Relaxed structures from a DFT study of a neutral Ge atom on Ga's site in clean GaAs(001)-β2(2×4)

They can include metastable forms and reference structures, such as a clean host or a free molecule. Learned potentials proposed many of the starting structures, and made any amorphous part.

A slab (As88Ga75GeH24, net moment 1 μB), relaxed in r2SCAN+rVV10 with the first 56 atoms held:
188
Lattice="15.9741 0 0 0 15.9741 0 0 0 27.5" pbc="T T F"
H 0.833 0 6
H 3.16 0 6
H 7.154 0 6
H 8.82 0 6
H 11.147 0 6
H 15.141 0 6
H 3.16 3.994 6
H 4.827 3.994 6
H 7.154 3.994 6
H 11.147 3.994 6
H 12.814 3.994 6
H 15.141 3.994 6
H 0.833 7.987 6
H 3.16 7.987 6
H 7.154 7.987 6
H 8.82 7.987 6
H 11.147 7.987 6
H 15.141 7.987 6
H 3.16 11.981 6
H 4.827 11.981 6
H 7.154 11.981 6
H 11.147 11.981 6
H 12.814 11.981 6
H 15.141 11.981 6
As 1.997 0 6.994
As 5.99 0 6.994
As 9.984 0 6.994
As 13.977 0 6.994
As 1.997 3.994 6.994
As 5.99 3.994 6.994
As 9.984 3.994 6.994
As 13.977 3.994 6.994
As 1.997 7.987 6.994
As 5.99 7.987 6.994
As 9.984 7.987 6.994
As 13.977 7.987 6.994
As 1.997 11.981 6.994
As 5.99 11.981 6.994
As 9.984 11.981 6.994
As 13.977 11.981 6.994
Ga 1.997 1.997 8.406
Ga 5.99 1.997 8.406
Ga 9.984 1.997 8.406
Ga 13.977 1.997 8.406
Ga 1.997 5.99 8.406
Ga 5.99 5.99 8.406
Ga 9.984 5.99 8.406
Ga 13.977 5.99 8.406
Ga 1.997 9.984 8.406
Ga 5.99 9.984 8.406
Ga 9.984 9.984 8.406
Ga 13.977 9.984 8.406
Ga 1.997 13.977 8.406
Ga 5.99 13.977 8.406
Ga 9.984 13.977 8.406
Ga 13.977 13.977 8.406
As 0.018 2.024 9.825
As 4.007 1.957 9.828
As 8.014 2.026 9.831
As 12.002 1.954 9.824
As 0.02 5.963 9.812
As 4.015 6.031 9.808
As 8.004 5.957 9.808
As 12 6.034 9.811
As 4.007 9.942 9.828
As 12.001 9.94 9.821
As 0.02 10.007 9.822
As 8.013 10.012 9.829
As 8.006 13.948 9.809
As 0.019 13.952 9.814
As 4.014 14.02 9.806
As 12 14.025 9.812
Ga 0.1 4.002 11.248
Ga 4.039 4.008 11.186
Ga 12.038 4.001 11.177
Ga 0.057 7.978 11.219
Ga 8.037 7.97 11.209
Ga 0.102 11.984 11.242
Ga 4.037 11.995 11.181
Ga 12.039 11.987 11.171
Ga 0.051 15.97 11.224
Ga 8.05 15.96 11.217
Ga 8.1 4.008 11.259
Ga 4.093 7.971 11.28
Ga 12.088 7.98 11.281
Ga 8.099 11.994 11.252
Ga 4.091 15.96 11.279
Ga 12.092 15.97 11.289
As 2.078 4.024 12.646
As 6.052 3.993 12.593
As 10.097 4.023 12.649
As 14.037 4.017 12.597
As 10.044 7.95 12.642
As 2.077 12.014 12.643
As 6.05 11.978 12.585
As 10.097 12.014 12.642
As 14.039 11.997 12.59
As 2.061 7.951 12.656
As 6.082 7.979 12.683
As 14.072 7.964 12.695
As 2.06 15.944 12.655
As 10.054 15.946 12.655
As 6.083 15.972 12.674
As 14.074 15.961 12.704
Ga 2.105 2.012 14.002
Ga 6.071 2.027 14.044
Ga 10.032 2.01 14.009
Ga 14.055 2.049 14.035
Ga 2.107 9.997 13.991
Ga 6.059 10.016 14.04
Ga 9.99 9.991 13.975
Ga 14.075 10.02 14.014
Ga 6.064 13.941 14.031
Ga 6.064 5.95 14.051
Ga 14.062 5.949 14.103
Ga 2.015 5.968 14.136
Ga 10.096 5.978 14.128
Ga 14.063 13.928 14.092
Ga 2.009 13.961 14.132
Ga 10.125 13.963 14.13
As 11.998 10.043 15.346
As 0.124 2.046 15.378
As 4.076 2.053 15.444
As 8.063 2.066 15.444
As 12.018 2.056 15.381
As 0.127 10.028 15.374
As 4.066 10.031 15.445
As 8.053 10.035 15.443
As 8.064 13.918 15.443
As 4.066 5.938 15.469
As 8.061 5.915 15.469
As 4.068 13.928 15.451
As 0.012 5.936 15.612
As 12.113 5.945 15.614
As 0.01 13.941 15.609
As 12.134 13.952 15.594
Ga 4.063 0.006 16.748
Ga 8.081 0.005 16.727
Ga 8.087 7.976 16.746
Ga 12.302 0.127 16.836
Ga 15.815 0.122 16.832
Ga 4.055 7.991 16.767
Ge 12.169 8.125 16.819
Ga 15.833 8.091 16.808
Ga 15.901 3.858 17.01
Ga 4.138 3.989 16.98
Ga 8.045 3.987 17.009
Ga 12.189 11.877 16.986
Ga 15.905 11.856 16.985
Ga 4.122 11.981 16.955
Ga 8.01 11.982 16.954
Ga 12.157 3.836 17.074
As 1.973 0.019 18.097
As 6.077 0.01 18.076
As 10.168 0 18.077
As 10.135 7.931 18.149
As 1.956 7.998 18.124
As 6.079 7.991 18.086
As 14.061 0.697 18.445
As 2.093 3.986 18.409
As 10.048 4.006 18.45
As 14.001 8.671 18.377
As 2.084 11.97 18.401
As 10.057 11.983 18.382
As 14.063 3.222 18.525
As 6.083 3.997 18.522
As 14.039 11.191 18.475
As 6.069 11.977 18.498
Ga 9.482 1.857 19.437
Ga 9.479 9.86 19.444
Ga 2.671 14.122 19.442
Ga 9.477 14.122 19.438
Ga 2.693 1.859 19.476
Ga 2.662 6.127 19.485
Ga 2.694 9.848 19.48
Ga 6.087 1.786 19.743
Ga 6.144 6.212 19.749
Ga 6.088 9.774 19.74
Ga 6.077 14.189 19.718
Ga 10.01 6.111 19.896
As 8.038 1.239 21.235
As 4.152 6.728 21.235
As 8.038 9.265 21.24
As 4.133 14.704 21.233
As 8.023 14.707 21.231
As 4.145 1.238 21.257
As 8.041 6.764 21.253
As 4.148 9.236 21.258

A slab (As88Ga75GeH24, net moment 1 μB), relaxed in r2SCAN+rVV10 with the first 56 atoms held:
188
Lattice="15.9741 0 0 0 15.9741 0 0 0 27.5" pbc="T T F"
H 0.833 0 6
H 3.16 0 6
H 7.154 0 6
H 8.82 0 6
H 11.147 0 6
H 15.141 0 6
H 3.16 3.994 6
H 4.827 3.994 6
H 7.154 3.994 6
H 11.147 3.994 6
H 12.814 3.994 6
H 15.141 3.994 6
H 0.833 7.987 6
H 3.16 7.987 6
H 7.154 7.987 6
H 8.82 7.987 6
H 11.147 7.987 6
H 15.141 7.987 6
H 3.16 11.981 6
H 4.827 11.981 6
H 7.154 11.981 6
H 11.147 11.981 6
H 12.814 11.981 6
H 15.141 11.981 6
As 1.997 0 6.994
As 5.99 0 6.994
As 9.984 0 6.994
As 13.977 0 6.994
As 1.997 3.994 6.994
As 5.99 3.994 6.994
As 9.984 3.994 6.994
As 13.977 3.994 6.994
As 1.997 7.987 6.994
As 5.99 7.987 6.994
As 9.984 7.987 6.994
As 13.977 7.987 6.994
As 1.997 11.981 6.994
As 5.99 11.981 6.994
As 9.984 11.981 6.994
As 13.977 11.981 6.994
Ga 1.997 1.997 8.406
Ga 5.99 1.997 8.406
Ga 9.984 1.997 8.406
Ga 13.977 1.997 8.406
Ga 1.997 5.99 8.406
Ga 5.99 5.99 8.406
Ga 9.984 5.99 8.406
Ga 13.977 5.99 8.406
Ga 1.997 9.984 8.406
Ga 5.99 9.984 8.406
Ga 9.984 9.984 8.406
Ga 13.977 9.984 8.406
Ga 1.997 13.977 8.406
Ga 5.99 13.977 8.406
Ga 9.984 13.977 8.406
Ga 13.977 13.977 8.406
As 0.02 2.019 9.821
As 4.009 1.956 9.83
As 8.014 2.024 9.831
As 12 1.952 9.823
As 0.02 5.965 9.81
As 4.016 6.031 9.809
As 8.004 5.959 9.81
As 11.998 6.037 9.812
As 4.008 9.94 9.83
As 11.999 9.941 9.823
As 0.021 10.014 9.818
As 8.013 10.013 9.829
As 0.019 13.948 9.811
As 8.005 13.949 9.812
As 4.016 14.018 9.809
As 11.997 14.023 9.813
Ga 0.105 3.997 11.237
Ga 4.042 4.007 11.188
Ga 12.035 4 11.172
Ga 0.055 7.987 11.21
Ga 8.045 7.972 11.214
Ga 0.094 11.986 11.245
Ga 4.037 11.993 11.185
Ga 12.032 11.988 11.177
Ga 0.05 15.963 11.217
Ga 8.049 15.961 11.221
Ga 8.1 4.005 11.254
Ga 4.095 7.97 11.283
Ga 12.087 7.982 11.286
Ga 8.1 11.995 11.255
Ga 4.096 15.96 11.28
Ga 12.085 15.968 11.288
As 2.078 4.025 12.643
As 6.057 3.992 12.597
As 10.093 4.025 12.647
As 14.041 4.013 12.58
As 2.073 12.009 12.641
As 6.052 11.978 12.591
As 14.03 12 12.594
As 2.06 15.938 12.649
As 6.086 -0.001 12.687
As 2.058 7.95 12.65
As 6.086 7.977 12.686
As 10.045 7.958 12.654
As 14.079 7.984 12.684
As 10.089 12.014 12.651
As 10.051 15.947 12.669
As 14.071 15.949 12.695
Ga 2.111 2.007 13.988
Ga 10.024 2.02 14.012
Ga 14.073 2.042 14.006
Ga 2.09 9.993 13.991
Ga 6.061 10.013 14.043
Ga 10.024 9.997 14.002
Ga 14.04 10.031 14.029
Ga 6.063 13.939 14.043
Ga 6.073 2.031 14.055
Ga 6.073 5.948 14.055
Ga 2.01 5.971 14.132
Ga 10.11 5.975 14.129
Ga 14.074 5.954 14.062
Ga 14.039 13.927 14.101
Ga 2.002 13.956 14.125
Ga 10.118 13.96 14.143
As 0.128 2.033 15.361
As 4.071 2.048 15.447
As 12.035 2.011 15.37
As 0.11 10.029 15.37
As 4.059 10.026 15.434
As 8.054 10.035 15.448
As 12 10.009 15.384
As 4.058 13.924 15.449
As 8.064 2.059 15.471
As 4.066 5.93 15.462
As 8.069 5.916 15.483
As 8.058 13.915 15.465
As 0.004 5.955 15.6
As 12.145 5.991 15.559
As 0.001 13.929 15.597
As 12.115 13.95 15.622
Ga 4.052 -0.001 16.748
Ga 4.048 7.985 16.75
Ga 15.811 0.106 16.808
Ga 8.072 7.985 16.759
Ga 15.795 8.107 16.823
Ga 8.073 15.971 16.761
Ga 12.271 0.11 16.882
Ga 12.275 8.105 16.868
Ga 4.102 11.971 16.946
Ge 12.149 3.872 16.989
Ga 15.908 3.863 16.959
Ga 4.114 3.987 16.98
Ga 8.01 3.983 17.023
Ga 12.199 11.851 16.983
Ga 15.882 11.852 16.984
Ga 8.004 11.97 16.971
As 1.958 0.009 18.085
As 1.953 7.999 18.088
As 6.053 7.986 18.093
As 10.136 7.968 18.143
As 6.054 15.971 18.095
As 10.132 0.029 18.154
As 14.076 0.691 18.439
As 2.062 3.98 18.401
As 14.052 8.693 18.449
As 2.066 11.963 18.39
As 10.044 11.961 18.405
As 14.071 3.198 18.473
As 6.046 3.979 18.546
As 9.978 3.966 18.547
As 14.042 11.219 18.5
As 6.038 11.966 18.493
Ga 2.635 6.131 19.446
Ga 2.637 14.11 19.439
Ga 2.648 1.848 19.475
Ga 9.353 6.141 19.53
Ga 2.656 9.839 19.47
Ga 9.426 9.842 19.479
Ga 9.435 14.097 19.456
Ga 9.317 1.826 19.555
Ga 6.03 9.777 19.744
Ga 6.027 14.162 19.728
Ga 6.035 1.755 19.782
Ga 6.038 6.21 19.762
As 4.074 6.724 21.249
As 4.08 14.694 21.241
As 4.076 1.227 21.273
As 7.936 6.807 21.322
As 4.092 9.231 21.266
As 7.957 9.307 21.279
As 7.959 14.615 21.261
As 7.922 1.138 21.351

A slab (As88Ga75GeH24, net moment 1 μB), relaxed in r2SCAN+rVV10 with the first 56 atoms held:
188
Lattice="15.9741 0 0 0 15.9741 0 0 0 27.5" pbc="T T F"
H 0.833 0 6
H 3.16 0 6
H 7.154 0 6
H 8.82 0 6
H 11.147 0 6
H 15.141 0 6
H 3.16 3.994 6
H 4.827 3.994 6
H 7.154 3.994 6
H 11.147 3.994 6
H 12.814 3.994 6
H 15.141 3.994 6
H 0.833 7.987 6
H 3.16 7.987 6
H 7.154 7.987 6
H 8.82 7.987 6
H 11.147 7.987 6
H 15.141 7.987 6
H 3.16 11.981 6
H 4.827 11.981 6
H 7.154 11.981 6
H 11.147 11.981 6
H 12.814 11.981 6
H 15.141 11.981 6
As 1.997 0 6.994
As 5.99 0 6.994
As 9.984 0 6.994
As 13.977 0 6.994
As 1.997 3.994 6.994
As 5.99 3.994 6.994
As 9.984 3.994 6.994
As 13.977 3.994 6.994
As 1.997 7.987 6.994
As 5.99 7.987 6.994
As 9.984 7.987 6.994
As 13.977 7.987 6.994
As 1.997 11.981 6.994
As 5.99 11.981 6.994
As 9.984 11.981 6.994
As 13.977 11.981 6.994
Ga 1.997 1.997 8.406
Ga 5.99 1.997 8.406
Ga 9.984 1.997 8.406
Ga 13.977 1.997 8.406
Ga 1.997 5.99 8.406
Ga 5.99 5.99 8.406
Ga 9.984 5.99 8.406
Ga 13.977 5.99 8.406
Ga 1.997 9.984 8.406
Ga 5.99 9.984 8.406
Ga 9.984 9.984 8.406
Ga 13.977 9.984 8.406
Ga 1.997 13.977 8.406
Ga 5.99 13.977 8.406
Ga 9.984 13.977 8.406
Ga 13.977 13.977 8.406
As 0.02 2.02 9.824
As 4.007 1.951 9.827
As 8.013 2.023 9.83
As 12.001 1.952 9.824
As 0.021 5.964 9.814
As 4.015 6.032 9.808
As 8.004 5.96 9.808
As 11.999 6.036 9.813
As 4.007 9.946 9.828
As 12.001 9.94 9.824
As 0.02 10.009 9.823
As 8.014 10.016 9.829
As 8.003 13.948 9.811
As 0.02 13.951 9.813
As 4.016 14.019 9.81
As 11.999 14.023 9.812
Ga 0.098 3.998 11.243
Ga 4.016 4.006 11.176
Ga 8.122 4.007 11.246
Ga 12.041 4 11.175
Ga 0.046 7.981 11.223
Ga 8.07 7.973 11.206
Ga 0.1 11.986 11.244
Ga 4.036 11.996 11.19
Ga 12.039 11.988 11.177
Ga 0.049 15.966 11.226
Ga 8.05 15.959 11.219
Ga 4.074 7.973 11.275
Ga 12.095 7.982 11.288
Ga 8.102 11.996 11.258
Ga 4.091 15.959 11.285
Ga 12.091 15.968 11.29
As 6.052 3.961 12.563
As 14.04 4.011 12.592
As 2.075 12.015 12.648
As 6.053 11.98 12.592
As 10.094 12.015 12.648
As 14.04 12 12.591
As 6.085 0 12.683
As 2.072 4.024 12.651
As 10.099 4.024 12.652
As 2.055 7.957 12.662
As 6.087 8.017 12.657
As 10.055 7.956 12.66
As 14.073 7.969 12.707
As 2.059 15.939 12.659
As 10.051 15.939 12.658
As 14.072 15.954 12.706
Ga 2.094 2.007 14.002
Ga 10.037 2.006 14.002
Ga 14.052 2.044 14.029
Ga 2.093 10.003 14.002
Ga 10.038 10.002 14.001
Ga 14.052 10.035 14.03
Ga 6.066 13.941 14.05
Ga 6.065 2.02 14.063
Ga 14.053 5.937 14.101
Ga 1.989 5.973 14.136
Ge 6.066 5.952 14.052
Ga 10.144 5.973 14.136
Ga 6.065 10.032 14.064
Ga 14.053 13.925 14.103
Ga 2.006 13.959 14.143
Ga 10.126 13.959 14.143
As 0.117 2.045 15.38
As 12.014 2.029 15.381
As 8.067 2.053 15.449
As 0.117 10.036 15.381
As 4.063 10.037 15.449
As 8.069 10.047 15.448
As 12.014 10.02 15.381
As 4.064 2.043 15.45
As 4.033 5.935 15.502
As 8.1 5.929 15.502
As 4.066 13.922 15.466
As 8.066 13.913 15.465
As 0.001 5.953 15.617
As 12.132 5.958 15.617
As 0.006 13.94 15.613
As 12.127 13.945 15.614
Ga 8.081 -0.001 16.756
Ga 12.298 0.115 16.845
Ga 15.812 0.119 16.834
Ga 4.051 8.009 16.779
Ga 8.085 8.011 16.77
Ga 12.301 8.106 16.843
Ga 15.809 8.11 16.833
Ga 4.054 15.972 16.766
Ga 12.213 3.865 16.988
Ga 15.895 3.869 16.997
Ga 4.114 3.963 16.996
Ga 8.018 3.965 17.001
Ga 12.209 11.857 16.99
Ga 15.898 11.861 16.999
Ga 4.115 11.976 16.98
Ga 8.018 11.977 16.987
As 1.965 0.018 18.108
As 10.166 0.016 18.107
As 1.959 8.008 18.113
As 6.07 7.986 18.096
As 10.173 8.008 18.112
As 6.07 15.97 18.092
As 14.058 0.704 18.446
As 2.072 3.969 18.421
As 10.063 3.969 18.419
As 14.057 8.696 18.446
As 2.078 11.964 18.414
As 10.058 11.963 18.414
As 14.052 3.23 18.506
As 6.066 3.975 18.529
As 14.051 11.222 18.505
As 6.066 11.965 18.518
Ga 2.67 6.126 19.439
Ga 9.465 6.125 19.437
Ga 2.666 14.114 19.441
Ga 9.468 14.112 19.441
Ga 2.642 1.847 19.522
Ga 9.496 1.847 19.523
Ga 2.635 9.84 19.524
Ga 9.506 9.84 19.527
Ga 6.068 6.192 19.744
Ga 6.068 14.176 19.741
Ga 6.069 1.764 19.762
Ga 6.069 9.763 19.759
As 4.117 6.714 21.242
As 8.02 6.713 21.242
As 4.117 14.694 21.243
As 8.019 14.693 21.244
As 4.131 1.227 21.277
As 8.006 1.227 21.278
As 4.133 9.221 21.273
As 8.005 9.22 21.274

A slab (As88Ga75GeH24, net moment 1 μB), relaxed in r2SCAN+rVV10 with the first 56 atoms held:
188
Lattice="15.9741 0 0 0 15.9741 0 0 0 27.5" pbc="T T F"
H 0.833 0 6
H 3.16 0 6
H 7.154 0 6
H 8.82 0 6
H 11.147 0 6
H 15.141 0 6
H 3.16 3.994 6
H 4.827 3.994 6
H 7.154 3.994 6
H 11.147 3.994 6
H 12.814 3.994 6
H 15.141 3.994 6
H 0.833 7.987 6
H 3.16 7.987 6
H 7.154 7.987 6
H 8.82 7.987 6
H 11.147 7.987 6
H 15.141 7.987 6
H 3.16 11.981 6
H 4.827 11.981 6
H 7.154 11.981 6
H 11.147 11.981 6
H 12.814 11.981 6
H 15.141 11.981 6
As 1.997 0 6.994
As 5.99 0 6.994
As 9.984 0 6.994
As 13.977 0 6.994
As 1.997 3.994 6.994
As 5.99 3.994 6.994
As 9.984 3.994 6.994
As 13.977 3.994 6.994
As 1.997 7.987 6.994
As 5.99 7.987 6.994
As 9.984 7.987 6.994
As 13.977 7.987 6.994
As 1.997 11.981 6.994
As 5.99 11.981 6.994
As 9.984 11.981 6.994
As 13.977 11.981 6.994
Ga 1.997 1.997 8.406
Ga 5.99 1.997 8.406
Ga 9.984 1.997 8.406
Ga 13.977 1.997 8.406
Ga 1.997 5.99 8.406
Ga 5.99 5.99 8.406
Ga 9.984 5.99 8.406
Ga 13.977 5.99 8.406
Ga 1.997 9.984 8.406
Ga 5.99 9.984 8.406
Ga 9.984 9.984 8.406
Ga 13.977 9.984 8.406
Ga 1.997 13.977 8.406
Ga 5.99 13.977 8.406
Ga 9.984 13.977 8.406
Ga 13.977 13.977 8.406
As 0.02 2.019 9.827
As 4.008 1.954 9.829
As 8.014 2.02 9.826
As 12.002 1.956 9.829
As 0.019 5.959 9.816
As 4.015 6.029 9.81
As 8.003 5.961 9.805
As 12 6.035 9.814
As 4.008 9.938 9.829
As 12.003 9.94 9.822
As 0.019 9.998 9.827
As 8.005 10.037 9.809
As 0.021 13.947 9.814
As 4.017 14.016 9.81
As 8.008 13.953 9.813
As 12.001 14.024 9.814
Ga 4.031 4.004 11.187
Ga 8.089 4.004 11.244
Ga 12.046 4.004 11.184
Ga 0.04 7.968 11.235
Ga 8.013 7.997 11.17
Ga 0.106 11.978 11.243
Ga 4.044 11.989 11.184
Ga 12.047 11.987 11.175
Ga 0.056 15.963 11.225
Ga 8.062 15.962 11.222
Ga 0.098 3.996 11.252
Ga 4.081 7.969 11.284
Ga 12.093 7.982 11.285
Ga 8.111 11.999 11.257
Ga 4.1 15.958 11.281
Ga 12.1 15.968 11.291
As 6.052 3.983 12.587
As 10.079 4.006 12.64
As 14.041 4.01 12.612
As 10.009 8.001 12.587
As 2.085 12.002 12.643
As 6.062 11.977 12.589
As 10.106 12.012 12.647
As 14.047 11.987 12.593
As 2.076 4.021 12.654
As 2.054 7.942 12.664
As 14.062 7.948 12.725
As 6.083 7.983 12.673
As 2.069 15.937 12.655
As 10.066 15.949 12.665
As 6.095 15.966 12.681
As 14.08 15.951 12.709
Ga 2.108 2.004 14.001
Ga 6.078 2.022 14.045
Ga 10.062 2.007 14.03
Ga 14.065 2.035 14.04
Ga 6.075 5.947 14.025
Ga 2.104 9.989 13.999
Ga 6.076 10.012 14.04
Ga 10.049 9.999 13.999
Ga 14.06 10.021 14.034
Ga 6.079 13.934 14.044
Ga 14.072 5.923 14.146
Ge 10.204 6.001 14.141
Ga 14.064 13.915 14.097
Ga 2.023 13.95 14.126
Ga 10.142 13.959 14.132
Ga 2.016 5.963 14.154
As 0.134 2.032 15.387
As 4.084 2.038 15.444
As 8.078 2.044 15.447
As 12.044 2.036 15.417
As 8.08 5.909 15.445
As 0.129 10.022 15.382
As 4.081 10.024 15.44
As 8.077 10.035 15.437
As 12.028 9.98 15.393
As 4.09 5.927 15.457
As 4.08 13.916 15.456
As 8.083 13.905 15.455
As 0.029 5.937 15.646
As 0.028 13.926 15.597
As 12.137 13.931 15.608
As 12.242 5.914 15.776
Ga 4.081 7.979 16.748
Ga 8.114 7.979 16.733
Ga 8.099 15.962 16.747
Ga 12.326 0.092 16.847
Ga 15.839 0.091 16.824
Ga 4.077 15.966 16.752
Ga 12.363 8.102 16.907
Ga 15.824 8.106 16.85
Ga 15.914 3.839 17.025
Ga 4.149 3.979 16.965
Ga 8.056 3.969 16.978
Ga 12.232 11.841 16.976
Ga 15.915 11.857 16.987
Ga 4.136 11.966 16.96
Ga 8.035 11.965 16.969
Ga 12.306 3.812 17.097
As 1.992 0.003 18.101
As 10.183 0.001 18.104
As 1.995 7.992 18.1
As 6.101 7.971 18.075
As 10.187 7.985 18.105
As 6.09 15.964 18.086
As 2.116 3.969 18.41
As 10.085 3.962 18.432
As 2.102 11.958 18.403
As 10.074 11.953 18.404
As 14.099 0.606 18.46
As 6.097 3.972 18.513
As 14.107 8.738 18.493
As 14.076 11.261 18.509
As 6.084 11.959 18.504
As 14.129 3.122 18.588
Ga 2.691 6.121 19.449
Ga 2.685 14.105 19.448
Ga 9.489 14.1 19.449
Ga 2.707 1.841 19.482
Ga 9.466 1.835 19.493
Ga 9.491 6.117 19.462
Ga 2.708 9.832 19.475
Ga 9.47 9.828 19.478
Ga 6.093 6.186 19.732
Ga 6.096 9.751 19.739
Ga 6.086 14.168 19.73
Ga 6.09 1.762 19.754
As 4.148 6.713 21.242
As 4.142 14.688 21.244
As 8.031 14.68 21.246
As 4.151 1.221 21.271
As 8.021 1.212 21.278
As 8.032 6.713 21.252
As 4.16 9.219 21.26
As 8.026 9.22 21.27

A slab (As88Ga75GeH24, net moment 1 μB), relaxed in r2SCAN+rVV10 with the first 56 atoms held:
188
Lattice="15.9741 0 0 0 15.9741 0 0 0 27.5" pbc="T T F"
H 0.833 0 6
H 3.16 0 6
H 7.154 0 6
H 8.82 0 6
H 11.147 0 6
H 15.141 0 6
H 3.16 3.994 6
H 4.827 3.994 6
H 7.154 3.994 6
H 11.147 3.994 6
H 12.814 3.994 6
H 15.141 3.994 6
H 0.833 7.987 6
H 3.16 7.987 6
H 7.154 7.987 6
H 8.82 7.987 6
H 11.147 7.987 6
H 15.141 7.987 6
H 3.16 11.981 6
H 4.827 11.981 6
H 7.154 11.981 6
H 11.147 11.981 6
H 12.814 11.981 6
H 15.141 11.981 6
As 1.997 0 6.994
As 5.99 0 6.994
As 9.984 0 6.994
As 13.977 0 6.994
As 1.997 3.994 6.994
As 5.99 3.994 6.994
As 9.984 3.994 6.994
As 13.977 3.994 6.994
As 1.997 7.987 6.994
As 5.99 7.987 6.994
As 9.984 7.987 6.994
As 13.977 7.987 6.994
As 1.997 11.981 6.994
As 5.99 11.981 6.994
As 9.984 11.981 6.994
As 13.977 11.981 6.994
Ga 1.997 1.997 8.406
Ga 5.99 1.997 8.406
Ga 9.984 1.997 8.406
Ga 13.977 1.997 8.406
Ga 1.997 5.99 8.406
Ga 5.99 5.99 8.406
Ga 9.984 5.99 8.406
Ga 13.977 5.99 8.406
Ga 1.997 9.984 8.406
Ga 5.99 9.984 8.406
Ga 9.984 9.984 8.406
Ga 13.977 9.984 8.406
Ga 1.997 13.977 8.406
Ga 5.99 13.977 8.406
Ga 9.984 13.977 8.406
Ga 13.977 13.977 8.406
As 0.019 2.021 9.822
As 4.008 1.956 9.828
As 8.018 2.023 9.835
As 11.997 1.955 9.829
As 0.02 5.965 9.812
As 4.016 6.033 9.808
As 8.004 5.959 9.806
As 11.999 6.038 9.809
As 4.008 9.944 9.828
As 11.997 9.937 9.828
As 0.02 10.008 9.822
As 8.019 10.008 9.836
As 8.005 13.946 9.806
As 0.02 13.952 9.81
As 4.014 14.019 9.804
As 11.999 14.024 9.81
Ga 0.107 3.999 11.24
Ga 4.031 4.008 11.183
Ga 12.064 4.011 11.174
Ga 0.057 7.98 11.222
Ga 8.021 7.961 11.214
Ga 0.103 11.987 11.241
Ga 4.035 11.997 11.184
Ga 12.042 11.989 11.177
Ga 0.05 15.967 11.224
Ga 8.045 15.954 11.218
Ga 8.075 4.014 11.252
Ga 4.087 7.974 11.279
Ga 12.119 7.973 11.287
Ga 8.098 11.996 11.255
Ga 4.088 15.958 11.279
Ga 12.093 15.967 11.291
As 2.076 4.026 12.647
As 6.044 3.985 12.594
As 10.091 4.015 12.645
As 14.049 4.008 12.593
As 2.076 12.014 12.642
As 6.051 11.98 12.583
As 10.094 12.007 12.638
As 14.044 11.999 12.585
As 10.05 15.943 12.649
As 2.06 7.956 12.658
As 6.077 7.989 12.686
As 10.052 7.959 12.657
As 14.083 7.974 12.71
As 2.058 15.943 12.653
As 6.081 15.965 12.673
As 14.074 15.955 12.702
Ga 2.101 2.01 13.999
Ga 6.063 2.016 14.047
Ga 10.027 1.989 14.032
Ga 14.054 2.04 14.033
Ga 6.061 5.951 14.03
Ga 2.101 10.002 13.999
Ga 6.066 10.027 14.05
Ga 10.03 10.018 14.033
Ga 14.056 10.04 14.033
Ga 6.065 13.937 14.038
Ga 14.053 5.939 14.091
Ga 2.006 5.973 14.138
Ge 10.121 5.969 14.144
Ga 14.058 13.923 14.097
Ga 2.006 13.961 14.134
Ga 10.129 13.956 14.137
As 0.121 2.05 15.374
As 4.07 2.049 15.443
As 12.017 2.029 15.378
As 8.053 2.057 15.446
As 0.122 10.036 15.375
As 4.069 10.033 15.442
As 12.018 10.029 15.377
As 4.066 13.925 15.45
As 8.066 13.91 15.447
As 4.073 5.937 15.463
As 8.066 5.929 15.48
As 8.057 10.038 15.45
As 12.126 5.959 15.628
As 15.972 5.955 15.615
As 0.009 13.942 15.608
As 12.133 13.943 15.601
Ga 4.059 0.001 16.748
Ga 8.083 15.968 16.735
Ga 12.295 0.108 16.835
Ga 15.812 0.124 16.827
Ga 4.066 7.991 16.761
Ga 8.125 8.003 16.792
Ga 15.809 8.114 16.833
Ga 12.217 8.147 16.887
Ga 12.125 3.826 17.037
Ga 15.897 3.87 16.998
Ga 4.136 3.988 16.976
Ga 8.066 3.962 17.025
Ga 12.202 11.864 16.989
Ga 15.898 11.86 16.993
Ga 4.123 11.979 16.96
Ga 8.02 11.979 16.972
As 1.969 0.016 18.094
As 6.074 0.004 18.073
As 1.969 7.995 18.094
As 6.084 7.977 18.079
As 10.167 15.964 18.084
As 10.149 7.936 18.168
As 14.055 0.713 18.432
As 2.087 3.989 18.399
As 14.049 8.689 18.435
As 2.086 11.968 18.398
As 10.059 11.959 18.402
As 14.043 3.238 18.493
As 6.084 4.004 18.514
As 10.051 4.016 18.469
As 14.05 11.215 18.494
As 6.067 11.972 18.501
Ga 9.48 1.854 19.432
Ga 2.67 14.118 19.441
Ga 9.475 14.101 19.439
Ga 2.689 1.862 19.466
Ga 2.651 6.134 19.475
Ga 2.689 9.837 19.467
Ga 9.448 9.828 19.471
Ga 6.09 1.786 19.734
Ga 6.082 9.763 19.743
Ga 6.075 14.185 19.72
Ga 6.136 6.215 19.764
Ga 9.946 6.155 19.898
As 4.144 1.247 21.246
As 8.036 1.239 21.23
As 4.131 6.721 21.235
As 4.13 14.713 21.229
As 8.02 14.707 21.228
As 8 6.768 21.302
As 4.134 9.228 21.252
As 8 9.266 21.279
